DFT results

Q: What does HSE06+D3(BJ) give for ordered In0.75Ga0.25Se (space group R3m)?
A: The mean atomic volume is 26.9 Å³/atom.

Q: What does r²SCAN give for MgZn2S3 (space group P3m1) ((0001) in-plane biaxial strain of +0.5%)?
A: The lattice parameter along the a axis is 3.887 angstrom, the lattice parameter c is 9.472 angstrom, the density is 3.366 g/cm³, the average nearest-neighbour interatomic distance is 2.352 angstrom, the minimum first-shell distance around Mg is 2.405 angstrom and the longest center-to-vertex distance in the Mg coordination polyhedron is 2.450 angstrom.

Q: What does rev-vdW-DF2 give for SrK2S2 (space group P-3m1)?
A: The ΔHf is -1.56 eV/atom.

Task: estimate the r2SCAN+rVV10 result for Sn2GeSi (space group R3m).
Answer: average DOS within approximately ±0.2 eV of the Fermi level 0.080 states/eV per atom